Simulation summary

Within r²SCAN+rVV10, a vacuum-separated HfO2 (010) slab containing 6 cation layers and constructed from the monoclinic structure (space group P21/c) (-1.5% in-plane biaxial strain, unpassivated) (remark: this method missed its lab check) is found to have an interlayer relaxation between cation layers 1 and 2 relative to the bulk (numbered from the surface, averaged over both faces) of -7.9 %, an interlayer relaxation between cation layers 2 and 3 relative to the bulk (numbered from the surface, averaged over both faces) of 2.0 % and an interlayer relaxation between cation layers 3 and 4 relative to the bulk (numbered from the surface, averaged over both faces) of -0.6 %.